First-principles data

r2SCAN+rVV10 run on orthorhombic Na2CdS2 (211) [#72] finished: surface energy = 0.47 J/m2
r2SCAN meta-GGA run on orthorhombic Pt2Cu7 [#69] finished: net magnetic moment = 0.00 μB/atom
HSE06 hybrid DFT run on monoclinic Mg2VN3 [#15] finished: calculated least direct gap = 0.99 eV
derived from the study of a defect (r2SCAN, against HSE06's band edges), and from the study of self-trapping (r2SCAN, with the carrier's self-interaction removed) run on Na3B5O8S [P21/c] finished: cost of replacing a hole by a proton = 0.25 eV
HSE06 hybrid DFT run on triclinic BiZr2NbO8 [#2] finished: calculated band gap = 4.03 eV
r2SCAN+rVV10 run on tetragonal K2AuI [#141] finished: shear modulus = 7 GPa, Young's modulus = 17 GPa
r2SCAN meta-GGA run on tetragonal Sc5Cu2 [#139] finished: density = 4.05 g/cm³, energy above competing phases = 66 meV/atom, cohesive energy = 4.10 eV/atom, states at Fermi level = 0.81 per eV per atom
TASK run on tetragonal Sr3Ga2O6 [#139] finished: calculated excess of the least direct gap over the band gap in TASK = 0.80 eV
r2SCAN meta-GGA run on Chevrel-phase LaMo6Se8 (11-20) finished: surface energy = 0.48 J/m2
r2SCAN meta-GGA run on rhombohedral Y2CSe (10-14) [#166] finished: adsorption energy of whole H2 in r2SCAN = -0.14 eV
HSEsol run on Cs12Hg11SnSb12Se36 [Cm] finished: formation energy = -0.60 eV/atom
r2SCAN meta-GGA run on monoclinic Zr5O2N4 [#12], no spin finished: formation energy = -2.22 eV/atom